Computed values

TaRe3Se6Te2 (P-6m2, #187) | r²SCAN+D3(BJ) (remark: doubtful: it includes the strain energy of another functional's geometry) | formation energy -0.20 eV/atom
RuNi2Al3 (P-3m1, #164) | GGA-PBEsol | formation energy -0.66 eV/atom